Simulation summary

- bare Ni(111), ordered monolayer of the carboxylic acid C5H10O2 (R-COOH → RCOO* + ½ H2, R = butyl), 4.81 molecules per nm², 1 per cell: rev-vdW-DF2 (remark: not checked against measurements) per-molecule reaction energy ΔEr (from the uncoated surface and gaseous reactant, ΔEr < 0 favorable) -1.15 eV, monolayer formation energy per unit area from the uncoated surface and the gas (negative if favourable) -5.5 eV/nm², work function of the bare surface 5.37 eV